crystal & symmetry & system & functional & result \\
\hline
K2NaRhF6 & Fm-3m, #225 & (110) facet, 11.8 Å thick film & hybrid DFT (HSE06) & calculated energy band gap 4.08 eV \\
Ba$_{3}$W$_{2}$O$_{9}$ & R-3m & Rb dopant on a Ba site (site 2 of 2), substitution level 1/6 & DFT (r2SCAN) & a 5.746 Å; c-axis lattice parameter 21.23 Å; mean dopant–neighbour distance over the 12 closest atoms 2.979 Å; relative change in volume per atom 1.740 % \\
LaVO$_{4}$ (lanthanum vanadate) & I4$_{1}$/a & - & DFT (r2SCAN) & a 5.199 Å; c-axis lattice parameter 11.95 Å \\
ReGaSi & P4/nmm & (1 1 0) face, 6.7 Å thick film & DFT (r2SCAN) & mean NN distance 2.518 Å; film thickness (nucleus to nucleus) 4.775 Å; minimum interatomic distance 2.430 Å \\